compound, symmetry, functional, net moment [μB/atom]
PaFeSb, No. 216, r2SCAN meta-GGA, 0.00